Simulation summary

At the r2SCAN level, Cd2Hg6S5Se3 (P3m1) (on the lattice of Mg2Hg6S5Se3) shows a mean nearest-neighbor separation of 2.566 Å and a mean distance between the cadmium site and the 4 closest atoms of 2.567 Å. According to r2SCAN, Ag3AuCd2O8 (P-1) (-3.6% biaxial strain in the (010) plane, other dimensions held) has a mean nearest-neighbor separation of 2.028 Å, a shortest Ag nearest-neighbour distance of 1.974 Å and a first-shell Ag bond distance (max.) of 1.988 Å. According to r2SCAN, LaZnAlGaPb (P4mm) (on the lattice of LaZnAlGaGe) has a mean nearest-neighbor separation of 2.617 Å and a mean distance between the lead site and the 5 closest atoms of 2.705 Å. At the HSE06+D3 level, calcium astatide (CaAt<sub>2</sub>) (P-3m1) (ε<sub>biax</sub> = +3% in the (0001) plane, all other strains zero) shows a mean nearest-neighbor separation of 3.268 Å, a shortest At nearest-neighbour distance of 3.268 Å and a first-shell At bond distance (max.) of 3.268 Å. At the r2SCAN level, ZnZr<sub>4</sub>Hf (P4/mmm) (ε<sub>biax</sub> = +1.5% in the (100) plane, all other strains zero) shows a mean nearest-neighbor separation of 3.075 Å, a shortest Zn nearest-neighbour distance of 2.939 Å and a first-shell Zn bond distance (max.) of 3.269 Å. According to r2SCAN, Mn<sub>3</sub>Ru<sub>7</sub> (P3m1) (keeping the Fe<sub>7</sub>Mn<sub>3</sub> lattice) has a mean nearest-neighbor separation of 2.346 Å and a mean distance between the ruthenium site and the 12 closest atoms of 2.443 Å. At the PBEsol level, Au<sub>2</sub>Co<sub>7</sub> (P-31m) (keeping the Pd<sub>7</sub>Au<sub>2</sub> lattice) shows a mean nearest-neighbor separation of 2.546 Å and a mean distance between the cobalt site and the 12 closest atoms of 2.752 Å. At the r2SCAN level, Ta2MoWSi2C6 (Cm) (+2.4% biaxial strain in the (001) plane, other dimensions held) shows a mean nearest-neighbor separation of 2.007 Å, a shortest Mo nearest-neighbour distance of 2.063 Å and a first-shell Mo bond distance (max.) of 2.188 Å. At the r2SCAN+D3(BJ) level, monoclinic HfTaS2Se2 (C2/m, monoclinic) ((100)-plane biaxial strain: -2.25%, cell clamped out of plane) shows a mean nearest-neighbor separation of 2.513 Å, a shortest S nearest-neighbour distance of 2.469 Å and a first-shell S bond distance (max.) of 2.508 Å. At the PBEsol level, Ni<sub>3</sub>Pt<sub>2</sub>Co<sub>3</sub>Fe<sub>8</sub> (Amm2) (ε<sub>biax</sub> = +1.6% in the (100) plane, all other strains zero) shows a mean nearest-neighbor separation of 2.521 Å, a shortest Co nearest-neighbour distance of 2.467 Å and a first-shell Co bond distance (max.) of 2.606 Å. At the r2SCAN level, Sc3As2Se (P63/mmc) (on the lattice of Sc3As2Te) shows a mean nearest-neighbor separation of 2.762 Å and a mean distance between the selenium site and the 6 closest atoms of 2.913 Å. At the r2SCAN level, CrV2MoN4 (P-3m1) (+2% biaxial strain in the (0001) plane, other dimensions held) shows a mean nearest-neighbor separation of 2.088 Å, a shortest V nearest-neighbour distance of 2.074 Å and a first-shell V bond distance (max.) of 2.076 Å.